DFT results

Calculations on the (010) facet of ScAlTa2O8 (Cmmm) (10.1 Å film) with PBEsol yield an ionization potential (IP) of 6.99 eV.
Calculations on the (11-20) facet of ordered Mg0.8Zn0.2Se (R3m) (4.1 Å film) with HSE06 yield an ionization potential (IP) of 6.75 eV.